First-principles data

Cu2Al3 (P-3m1), Al vacancy
functional: DFT (PBEsol)
remark: the same calculation in r2SCAN missed its lab check on diffusion in compounds; its lowest form is Cu vacancy plus Cu on Al's site
E_f,eff (300 °C, stoichiometric composition): 0.23 eV

free-standing ZrO2 slab (parent phase: monoclinic P21/c, orientation: (110), cation layers: 8), after adsorption of 1 HF per 39 Å² on each of the two surfaces
functional: one-shot HSE06 on r²SCAN+rVV10 orbitals and geometries
remark: not checked against measurements; sensitive to the arrangement of H; the k-mesh can miss a band edge
mean IE of the two faces: 8.39 eV
average electron affinity (EA) of the top and bottom surfaces: 2.92 eV
computed energy band gap (counting any surface states): 5.47 eV

dissociation of adsorbed SiCl3CH3 into adsorbed SiCl2CH3 and Cl on Ni(111)
functional: rev-vdW-DF2
remark: this method missed its lab check
reaction barrier measured from the adsorbed reactant: 0.41 eV
apparent activation barrier, referenced to the gas-phase reactant: -0.08 eV

amorphous indium gallium zinc oxide with an atomic ratio of In:Ga:Zn = 1:3:6, O atom (neighbours Ga at 1.89 Å (which has 4 O), Ga at 1.90 Å (4 O), Ga at 1.91 Å (4 O)), undefected host, quenched structure no. 4, broadening width 1 eV, energies corrected to reproduce the experimental peak in ZnO
functional: r²SCAN with a full core hole
remark: not checked against measurements; a learned potential made the glass
height of the only peak in the O K-edge absorption cross-section: 1.21 Mb

gas-phase dissociative electron attachment e⁻ + Sn(vinyl)2 → Sn(vinyl) + C2H3⁻
functional: ωB97M-V//ωB97X-D3(BJ)
remark: not checked against measurements
thermodynamic threshold energy at 0 K: 2.10 eV

reaction MoCpN* → Mo(Cp)* + N* on Mo(111)
functional: harmonic transition-state theory on optB88-vdW//rev-vdW-DF2
remark: the same calculation in rev-vdW-DF2 missed its lab check on barriers
lg(k_fwd/s⁻¹) at 200 °C: 4.4
lg(k_fwd/s⁻¹) at 300 °C: 5.9
lg(k_fwd/s⁻¹) at 400 °C: 7.0
300 °C reverse rate constant per site at unit coverages, log10(k/s⁻¹): 2.6

Pca2_1 Hf0.5Zr0.5O2:La with 6.25% La on the cation sublattice and 1.56% compensating plus 1.56% uncompensated V_O on the O sublattice, fully relaxed (zero stress), one Hf15Zr15La2O62 SQS realization, single ferroelectric domain, Voigt axes 1 ∥ long lattice vector and 3 ∥ P counted from fluorite
functional: r²SCAN+rVV10
remark: not checked against measurements; the gap is narrow, which makes responses unsure
piezoelectric strain coefficient d33: -3.0 pm/V
piezoelectric strain coefficient d31: -2.2 pm/V
piezoelectric strain coefficient d32: -3.1 pm/V
piezoelectric strain coefficient d15: -3.2 pm/V
piezoelectric strain coefficient d24: 6.7 pm/V
thin-film piezoelectric coefficient d33,f along c, substrate-clamped: -4.74 pm/V

clean Cu(111), reaction PhPO3H2 → C6H6O3P* + H* (by C-H scission; PhPO3H2 = phenylphosphonic acid), 0.88 nm² supercell
functional: RPBE//r²SCAN+rVV10
remark: r2SCAN+rVV10 missed its lab check on barriers
activation barrier relative to the adsorbed state: 2.14 eV
E_TS relative to the separated reactants: 2.61 eV

HfF4(s) (C2/c), etch reaction HfF4(s) + Htfac(g) → HfF3(tfac)(g) + HF(g) (tfac = trifluoroacetylacetonate)
functional: r²SCAN+rVV10
energy of the overall reaction per atom removed: 2.54 eV

amorphous In-Ga oxide (In:Ga = 3:1), In atom (with a share of the trapped electrons; neighbours O at 2.16, 2.26, 2.29 and 2.44 Å; nearest metal Ga at 2.71 Å; 1.89 Å from the defect) at an O vacancy (charge 0; the missing O was bonded to 1 In and 2 Ga; nearest metals Ga at 1.5 Å, In at 1.9 Å, Ga at 2.4 Å, Ga at 2.7 Å and Ga at 3.5 Å)
functional: HSE06 on r²SCAN geometries
remark: such values missed their lab check, which had only other elements; a learned potential made the glass
QCC C_Q for In-115: -257 MHz
EFG asymmetry parameter η: 0.83

HCN* → CN* + H* on the N-terminated ε-TaN(10-11) surface
functional: RPBE//rev-vdW-DF2
reaction barrier measured from the adsorbed reactant: 1.05 eV
apparent activation barrier, referenced to the gas-phase reactant: -1.39 eV

zinc-blende Si0.5Ge0.5 (F-43m), point defect Hg_Si, an ordered alloy, charge -2, atom: Si with 4 Ge at 2.37 to 2.41 Å, 3.9 Å from the defect
functional: HSE06 ΔSCF on r²SCAN geometries
remark: such values missed their lab check; one k-point can split like atoms by about 0.3 eV; the frozen core may make Si's shifts 10 to 20% too large
ΔBE(Si 2p) vs. defect-free bulk: -0.59 eV

wurtzite gallium mononitride (P63mc), point defect B_N
functional: r2SCAN meta-GGA
remark: the spin is unsure
unpaired-spin count for q = +4: 0.0
unpaired-spin count for q = 0: 2
unpaired-spin count for q = -1: 1
unpaired-spin count for q = -2: 0.0
μ_B in the PAW sphere at defect charge state q = 0: 0.52 μB
μ_B in the PAW sphere at defect charge state q = -1: 0.26 μB

β2(2×4) GaAs (001) slab with an otherwise bare surface, reaction H* + H* → H2(g) (recombinative desorption) at a threefold atom at the trench's edge and the dimer atom that it bears (Ga-H and As-H), 2.55 nm² surface cell
functional: rev-vdW-DF2//r²SCAN+rVV10
remark: r2SCAN+rVV10 missed its lab check on barriers; a higher saddle may lie on the way
forward activation energy: 1.44 eV
reverse barrier from the adsorbed products: 1.43 eV

cubic zinc-blende Al0.75Sc0.25N with 2.08% of the cations substituted by Zn and 2.08% by Si, zero stress, one Al34Sc12SiZnN48 special quasirandom structure (SQS)
functional: HSE06 on r²SCAN+rVV10 geometries
remark: not checked against measurements
E_VBM − E_VBM(wurtzite), aligned at the anions: 0.12 eV
CBM relative to wurtzite CBM (aligned at the anions): -0.88 eV

aqueous reaction Si(CH3)3(OSi(CH3)2(OSi(CH3)3)) + H2O → Si(OH)(CH3)3 + Si(CH3)3(OSi(OH)(CH3)2), undissociated solutes at 1 mol L⁻¹ in pure water, no explicit solvent molecules
functional: PBE0-D3(BJ)/SMD//B3LYP-D4
remark: checked against only a few measurements
free energy of reaction ΔG_r (T = 25 °C): 6.9 kJ mol⁻¹